First-principles data

formula; space group; method; σSH (HSE06) [ħ/e S/cm]; σSH (HSE06, spin ∥ spin current) [ħ/e S/cm]
BaCd2Bi2; I4/mmm; HSE06, intrinsic part, bands filled at 300 K; 79; 105
ThWN3; Pm-3m; HSE06, intrinsic part, bands filled at 300 K; -197; 0
AuPbSb; P63/mmc; HSE06, intrinsic part, bands filled at 300 K; 24; 141
YPt3H; R3m; HSE06, intrinsic part, bands filled at 300 K; 49; 54